We ran PBEsol on ZrPtGe (F-43m) ((001) in-plane biaxial strain of -3%) and found that its total energy per atom referenced to zero strain is 23.72 meV atom⁻¹ and its ⟨σ_∥⟩ (tension positive) is -6.477 GPa. When thortveitite-type Sc2Ge2O7 ((100) in-plane biaxial strain of +1.5%) is calculated with MACE-MPA-0 (machine-learned potential), the total energy per atom referenced to zero strain is 3.434 meV atom⁻¹ and the ⟨σ_∥⟩ (tension positive) is 2.823 GPa. When orthorhombic BaSi2 (Pnma) (uniaxially strained by +1% along [001]) is calculated with r²SCAN, the total energy per atom referenced to zero strain is 0.448 meV atom⁻¹ and the σ_uniaxial (tensile > 0) is 0.480 GPa. When Tl2SiSe3 (P-1) ((001) in-plane biaxial strain of -1.6%) is calculated with SevenNet-0 (machine-learned potential), the total energy per atom referenced to zero strain is 0.793 meV atom⁻¹ and the ⟨σ_∥⟩ (tension positive) is -0.222 GPa. When Hf2S (P63/mmc) (+2.4% biaxial strain in the (10-10) plane, other dimensions held) is calculated with mBEEF, the total energy per atom referenced to zero strain is 21.46 meV atom⁻¹ and the ⟨σ_∥⟩ (tension positive) is 7.344 GPa. We ran PBEsol on pyrite-type SnO2 (uniaxially strained by -0.5% along [111]) and found that its total energy per atom referenced to zero strain is 0.246 meV atom⁻¹ and its σ_uniaxial (tensile > 0) is -1.400 GPa. When ordered Mg0.25Cd0.75S (P-43m) ((001) in-plane biaxial strain of -0.8%) is calculated with MS2, the total energy per atom referenced to zero strain is 0.647 meV atom⁻¹ and the ⟨σ_∥⟩ (tension positive) is -0.336 GPa. We ran r²SCAN+D3(BJ) on LuAgSSe (R-3m) ((11-20) in-plane biaxial strain of +1.5%) and found that its total energy per atom referenced to zero strain is 1.931 meV atom⁻¹ and its ⟨σ_∥⟩ (tension positive) is 0.928 GPa. When dehydroxylated pyrophyllite (Al2Si4O11) (P-1) (-0.75% uniaxial strain along [010]) is calculated with SevenNet-l3i5+D3(BJ) (machine-learned potential), the total energy per atom referenced to zero strain is 0.344 meV atom⁻¹ and the σ_uniaxial (tensile > 0) is -1.117 GPa. When ordered Hg0.25Zn0.5Cd0.25S0.25Se0.75 (Cm) ((001) in-plane biaxial strain of +0.75%) is calculated with PBEsol, the total energy per atom referenced to zero strain is 0.637 meV atom⁻¹ and the ⟨σ_∥⟩ (tension positive) is 0.557 GPa. When ZrS2 (P6_3mc) ((0001) in-plane biaxial strain of -3%) is calculated with rev-vdW-DF2, the total energy per atom referenced to zero strain is 21.20 meV atom⁻¹ and the ⟨σ_∥⟩ (tension positive) is -5.199 GPa. We ran MACE-MPA-0 (machine-learned potential) on In3Al2As5 (R3m) (+4.5% uniaxial strain along [0001]) and found that its total energy per atom referenced to zero strain is 14.70 meV atom⁻¹ and its σ_uniaxial (tensile > 0) is 3.859 GPa. We ran r²SCAN on c-TiS2 ((110) in-plane biaxial strain of -2.25%) and found that its total energy per atom referenced to zero strain is 7.494 meV atom⁻¹ and its ⟨σ_∥⟩ (tension positive) is -2.806 GPa. We ran MS0 on ordered Mg0.75Hg0.25S (P-43m) (uniaxially strained by -1.5% along [001]) and found that its total energy per atom referenced to zero strain is 0.569 meV atom⁻¹ and its σ_uniaxial (tensile > 0) is -0.483 GPa. We ran r²SCAN on ordered CuIn0.5Ga0.5SeTe (C2) ((001) in-plane biaxial strain of -3%) and found that its total energy per atom referenced to zero strain is 15.88 meV atom⁻¹ and its ⟨σ_∥⟩ (tension positive) is -3.313 GPa. When L12 TiAl3 (uniaxially strained by -0.5% along [110]) is calculated with PET-OMAD-S (machine-learned potential), the total energy per atom referenced to zero strain is 0.153 meV atom⁻¹ and the σ_uniaxial (tensile > 0) is -0.698 GPa. We ran r²SCAN on B2NP (P3m1) (+3% (10-10) biaxial strain, out-of-plane dimension fixed) and found that its total energy per atom referenced to zero strain is 28.10 meV atom⁻¹ and its ⟨σ_∥⟩ (tension positive) is 16.25 GPa. When 2H-Ge (uniaxially strained by +2% along [1-100]) is calculated with Tersoff (force field), the total energy per atom referenced to zero strain is 3.976 meV atom⁻¹ and the σ_uniaxial (tensile > 0) is 2.805 GPa. We ran PET-MAD-S 1.6+D3(BJ) (machine-learned potential) on ZrSnPtS6 (P3m1) (+2.25% shear, axes [11-20] and [1-100]) and found that its total energy per atom referenced to zero strain is 1.857 meV atom⁻¹ and its shear stress is 1.251 GPa. When Mg2V2O7 (C2/m) (-1.5% biaxial strain in the (100) plane, other dimensions held) is calculated with PBEsol, the total energy per atom referenced to zero strain is 4.399 meV atom⁻¹ and the ⟨σ_∥⟩ (tension positive) is -4.016 GPa. We ran SevenNet-l3i5 (machine-learned potential) on NbVN2 (Imm2) (-1.2% uniaxial strain along [001]) and found that its total energy per atom referenced to zero strain is 1.124 meV atom⁻¹ and its σ_uniaxial (tensile > 0) is -3.000 GPa. When ordered In0.5Al0.5P0.5As0.5 (P3m1) (+3% shear, axes [1-100] and [0001]) is calculated with r²SCAN, the total energy per atom referenced to zero strain is 2.087 meV atom⁻¹ and the shear stress is 0.918 GPa. When AgIn3Sb2Te2 (P-4m2) (+2% biaxial strain in the (001) plane) is calculated with optB88-vdW, the total energy per atom referenced to zero strain is 3.507 meV atom⁻¹ and the ⟨σ_∥⟩ (tension positive) is 0.754 GPa. When Cd3STe2 (Imm2) (-3% (001) biaxial strain, out-of-plane dimension fixed) is calculated with r²SCAN, the total energy per atom referenced to zero strain is 18.73 meV atom⁻¹ and the ⟨σ_∥⟩ (tension positive) is -3.378 GPa. We ran r²SCAN on Li2BaTiO4 (I-42m) (uniaxially strained by -0.75% along [001]) and found that its total energy per atom referenced to zero strain is 0.233 meV atom⁻¹ and its σ_uniaxial (tensile > 0) is -0.759 GPa. When Ba3SrNb2O9 (P-3m1) ((0001) in-plane biaxial strain of -2.4%) is calculated with PET-OMat-S+D3(BJ) (machine-learned potential), the total energy per atom referenced to zero strain is 10.48 meV atom⁻¹ and the ⟨σ_∥⟩ (tension positive) is -4.511 GPa. When Li2ThSnSe4 (P2/m) ((001) in-plane biaxial strain of -3%) is calculated with rVV10, the total energy per atom referenced to zero strain is 11.18 meV atom⁻¹ and the ⟨σ_∥⟩ (tension positive) is -2.393 GPa. We ran r²SCAN on AlP (P42/mnm) (+1.5% uniaxial strain along [001]) and found that its total energy per atom referenced to zero strain is 2.035 meV atom⁻¹ and its σ_uniaxial (tensile > 0) is 2.023 GPa. We ran PET-OMat-S+D3(BJ) (machine-learned potential) on MgCd2SeSTe (Cm) ((001) in-plane biaxial strain of +3%) and found that its total energy per atom referenced to zero strain is 8.036 meV atom⁻¹ and its ⟨σ_∥⟩ (tension positive) is 1.517 GPa. When Nb2O5 (C2/m) (uniaxially strained by +3% along [001]) is calculated with MS-B86bl (remark: doubtful: it relaxed to a cell whose proportions differ from the given one's by over 8%), the total energy per atom referenced to zero strain is 0.305 meV atom⁻¹ and the σ_uniaxial (tensile > 0) is 0.409 GPa. We ran r²SCAN on RbGaH4 (F-43m) ((111) in-plane biaxial strain of +1%) and found that its total energy per atom referenced to zero strain is 0.204 meV atom⁻¹ and its ⟨σ_∥⟩ (tension positive) is 0.179 GPa. We ran r²SCAN+rVV10 on PbSnSeTe (Amm2) (+2% biaxial strain in the (010) plane, other dimensions held) and found that its total energy per atom referenced to zero strain is 5.099 meV atom⁻¹ and its ⟨σ_∥⟩ (tension positive) is 1.331 GPa.